Crystal  Symmetry  System  Functional  Result
2H-silicon carbide  -  -1% axial strain in the [1-100] direction  PET-MAD-S 1.6+D3(BJ) (machine-learned potential)  energy relative to the unstrained cell 1.366 meV/atom; uniaxial stress, positive in tension -4.350 GPa
MgCl2  P42/mnm  +2% biaxial strain in the (001) plane, other dimensions held  DFT (PBE)  hole mass (harmonic mean over directions) 1.711 m_e; energy relative to the unstrained cell 3.772 meV/atom; mean in-plane stress, positive in tension 1.300 GPa
rhombohedral Y2Sc2InN5  R3m  -  DFT (PBE)  lattice constant a 3.349 Å; lattice constant c 40.47 Å; density 5.737 g/cm³; mean distance to the nearest neighbour 2.338 Å
orthorhombic SnHf2SiO8  Pmmm  -  DFT (PBEsol)  density 7.735 g/cm³; mean distance to the nearest neighbour 1.957 Å; lattice constant a 6.176 Å; lattice constant b 6.590 Å; lattice constant c 6.664 Å